Calculated properties

Task: estimate the r²SCAN result for Mn5FeBi6 (R-3).
Answer: mean atomic volume 23.8 Å³ per atom

Task: estimate the r²SCAN result for Al2SnS4 (I4).
Answer: bulk modulus 27 GPa

Task: estimate the r²SCAN result for Gd3Au5O12 (P-1).
Answer: shear modulus G 53 GPa and Young's modulus (Y) 139 GPa

Task: estimate the HSE result for H4Lu2O2Sr (P-3m1, trigonal).
Answer: computed energy band gap 2.67 eV

Task: estimate the r²SCAN result for Al2LaN3 (Cmc21, orthorhombic).
Answer: crystallographic density Dx 4.93 g/cm³, E_hull (compound itself excluded from the hull) 44 meV atom⁻¹ and cohesive energy 5.81 eV atom⁻¹

Q: What does r2SCAN+rVV10 give for the (311) surface of MoRuGe (F-43m)?
A: The surface energy is 2.51 J/m².

Q: What does G0W0 from r2SCAN give for monoclinic P4Ru?
A: The Nv*K* (holes, G_0W_0) is 5.5, the minimum directional hole effective mass (G₀W₀) is 0.51 m_0, the G0W0 hole effective mass along the heaviest direction is 1.08 m_0, the assured hole complexity factor (G0W0) is 2.1 and the assured G0W0 hole DOS effective mass is 1.24 m_0.

Q: What does r²SCAN give for Mn3Te (Pmmn, orthorhombic)?
A: The total magnetic moment per atom is 0.89 μ_B/atom.